Simulation summary

When NbLi3O4 in Pmn21, orthorhombic is calculated with DFT-r2SCAN, the bulk modulus is 63 GPa.

We ran r2SCAN+rVV10 on SnK2CsBS5 in C2/c, monoclinic and found that its bulk modulus is 21 GPa.

When W2Zr7Ge2C8 in P63/mmc, hexagonal is calculated with DFT (LDA), the bulk modulus is 235 GPa.

When Nb7ZrNa25O32 in P1, triclinic is calculated with DFT-r2SCAN, the bulk modulus is 74 GPa.

When ordered Mg0.75Zn0.25Te in P-43m, cubic is calculated with r2SCAN+rVV10, the bulk modulus is 41 GPa.

We ran DFT-r2SCAN on TiZrHfN3 in P3112, trigonal and found that its bulk modulus is 250 GPa.

We ran DFT-r2SCAN on AlPd8Si3 in Pm-3m, cubic and found that its bulk modulus is 168 GPa.

We ran r2SCAN+rVV10 on Hg2CdTe2Se in Cmc21 and found that its bulk modulus is 46 GPa.

We ran DFT-r2SCAN on ordered Ba0.5Sr0.5HfO3 in P4/mmm, tetragonal and found that its bulk modulus is 172 GPa.

We ran r2SCAN+D4 on Li2WO2(OH)4 in C2/m and found that its bulk modulus is 49 GPa.

When ThNdCN in P4/nmm, tetragonal is calculated with DFT-r2SCAN, the bulk modulus is 141 GPa.

We ran r2SCAN+rVV10 on Mn2Bi3SbS8 in Cm, monoclinic and found that its bulk modulus is 36 GPa.

We ran DFT-r2SCAN on Ni3K2S4 in Fmmm, orthorhombic and found that its bulk modulus is 31 GPa.

When SnIn2ZnN4 in Pmn21, orthorhombic is calculated with r2SCAN+rVV10, the bulk modulus is 149 GPa.

When Pr2PtS5 in Pbam is calculated with DFT-r2SCAN, the bulk modulus is 86 GPa.

When MgDyNaSe3 in P21/c, monoclinic is calculated with DFT-r2SCAN, the bulk modulus is 46 GPa.